Computed values

crystal; space group; case; theory; ⟨dNN⟩ [Å]; z_max − z_min of the slab's atomic positions [Å]; shortest interatomic distance [Å]
BaVAs2O8(100); C2/m; 8.2 Å slab; r²SCAN; 1.751; 7.761; 1.580
HfTaMn2; P4/mmm; (110) surface, 6.5 Å film; GGA-PBEsol; 2.584; 4.626; 2.506